First-principles data

With RPBE+U, we obtain for Gd₂LuScO₆ in P2₁/c (remark: doubtful: it includes the strain energy of another functional's geometry) a ΔE_mix vs. Pnma GdScO₃ and Pnma GdLuO₃ of 4.202 meV atom⁻¹.
Calculations on Gd4LuSc3O12 in P-1 with HSE (remark: doubtful: it includes the strain energy of another functional's geometry) yield a ΔE_mix vs. Pnma GdScO₃ and Pnma GdLuO₃ of 6.161 meV atom⁻¹.